{"compound": "Ga2AlAsSb2", "space_group": "P3m1", "system": "+0.75% uniaxial strain along [0001]", "method": "BEEF-vdW", "mean density of states in a window of roughly ±0.2 eV centred on EF [states/eV per atom]": 0.043, "energy difference ΔE with respect to the unstrained lattice [meV/atom]": 0.419, "applied uniaxial stress (σ > 0 for tension) [GPa]": 0.690}
{"compound": "cubic Zn₆In₂N", "space_group": "Fm-3m", "method": "DFT (PBEsol)", "electron-phonon resistivity at 300 K [μΩ-cm]": 20.5}